Calculated properties

When the (010) face of HfTi3N4 in No. 12 (t_film = 7.7 Å) is calculated with PW91 (remark: doubtful: it includes the strain energy of another functional's geometry), the γ_surf is 2.71 J/m².